r2SCAN meta-GGA predicts that an O atom (bonded to 1 In, 1 Ga and 2 Zn; 2.60 Å from the defect) at interstitial H (charge -1; as H on metal; nearest metals Zn at 1.8 Å, In at 1.9 Å, Zn at 2.5 Å, Ga at 2.8 Å and In at 3.1 Å) in low-density amorphous InGaZnO<sub>4</sub> (5.53 g/cm³) (remark: such values missed their lab check; a learned potential made the glass; usually not the lowest form at this charge) has an electric quadrupole coupling constant C_Q of the O-17 nucleus of 3.82 MHz and an EFG asymmetry parameter η of 0.58.
GGA-PBEsol gives InAu<sub>3</sub> [#59] (with lattice parameters ordered a < b) (remark: not checked against measurements) a total Fermi surface area, summed over both spins of 32.7 Å⁻², an average Fermi velocity of 12.3 ×10⁵ m/s and a density of states at the Fermi level of 0.309 states/(eV atom).
RPBE//rev-vdW-DF2 gives Ti(C<sub>6</sub>H<sub>6</sub>)<sub>2</sub>* → Ti(C<sub>6</sub>H<sub>6</sub>)* + C<sub>6</sub>H<sub>6</sub>* on TiSi(210) (Si-term., b < c < a) (remark: this method puts whole depositions too far uphill) a surface reaction energy ΔE, each adsorbate in its own cell of -0.53 eV.
HSE06+rVV10 on r²SCAN+rVV10 geometries predicts that isolated Ag atom on a suspended pristine 1T-ZrS<sub>2</sub> monolayer (remark: the same calculation in r2SCAN+rVV10 missed its lab check) has an E<sub>b</sub> at the lowest-energy site, relative to the free atom (positive = bound) of 1.56 eV.
r2SCAN meta-GGA predicts that B occupying an interfacial Si site in the coincidence-matched Si-terminated CoSi<sub>2</sub>(111)/β-Si<sub>3</sub>N<sub>4</sub>(0001) heterostructure (one solute atom per 0.49 nm², with Si<sub>3</sub>N<sub>4</sub> strained -1.2% and -1.2% to fit a 4:1 surface-cell match at 0° rotation) (remark: not checked against measurements; an idealized interface, with no sites tried inside the Si3N4; the fracture surfaces are metastable) has an E<sub>FS</sub>^seg, bulk CoSi<sub>2</sub> substitutional site to CoSi<sub>2</sub> fracture surface (negative if bound) of -0.60 eV.
r²SCAN ΔSCF on r²SCAN+rVV10 geometries gives a surface O atom (bonded to 3 Mo, and to Hf of the adsorbate; 0.2 Å above the adsorbate-free surface's top heavy atom; one of 2 alike) beside reacted HfCp2Me2 (split into C11H13Hf (on O) and CH3 (on Mo)) on Mo(110) surface with a 1/2 ML (2×1) oxygen overlayer in threefold sites (coverage = 0.89/nm2) (remark: its lab check passed, but had no case like this; other products may be lower) a BE(O 1s) relative to the Fermi edge with single-line experimental calibration of 530.52 eV.
r²SCAN+rVV10 gives thiophene adsorbed on 4H-SiC(0001), with one OH on each top Si atom (coverage 1.02 per nm², intact) (remark: an idealized termination) a closest nonbonded contact between adsorbate C and surface H of 2.53 Å.
optB88-vdW//rev-vdW-DF2 predicts that CF<sub>3</sub>CHO on Rh(111) (remark: the same calculation in rev-vdW-DF2 missed its lab check on binding energies) has a ΔG<sub>ads</sub> (harmonic approximation, 200 °C, 10 Pa) of 0.11 eV, a ΔG<sub>ads</sub> (harmonic approximation, 300 °C, 10 Pa) of 0.40 eV and a ΔG<sub>ads</sub> (harmonic approximation, 400 °C, 10 Pa) of 0.68 eV.
rev-vdW-DF2 predicts that surface decomposition of CH<sub>2</sub>* to CH* + H* on the Si termination of TaSi<sub>2</sub>(10-12) has a C–H distance in the transition state, breaking bond of 1.59 Å, a modulus of the imaginary harmonic frequency of the transition structure on a rigid slab of 1065 cm⁻¹, a Bader charge on the adsorbate in the transition state (net) of -1.68 e and a ZPE correction to the forward barrier of -0.11 eV.
RPBE gives a single Ru adatom on Co(0001) with a quarter monolayer of C (remark: the same calculation in r2SCAN+rVV10 missed its lab check on metal adatoms; the adatom is metastable, as it's lower once it enters or rearranges the surface; the added element's arrangement is assumed) an energy of adsorption from the free atom (negative for stable adsorption) of -5.691 eV.
r²SCAN with spin–orbit coupling predicts that beta-Ni<sub>3</sub>Sb (crystal structure from r2SCAN) (remark: the lattice has imaginary phonons at 295 K in one or more functionals) has a resistivity–mean free path product, constant-λ approximation of 6.80 ×10⁻¹⁶ Ω m².
r²SCAN+rVV10 predicts that EtSH adsorbed on fluorinated bixbyite In2O3(111), with 3.4 bridging F per nm² (coverage 0.56 per nm², intact) has a shortest interfacial S-In bond, adsorbate S to substrate In of 2.69 Å, a shortest donor-H-to-acceptor distance in S-H···F hydrogen bonds from the adsorbate of 1.78 Å, a largest change in sulfur-hydrogen bond length on adsorption of 0.023 Å and a largest change in sulfur-carbon bond length on adsorption of 0.013 Å.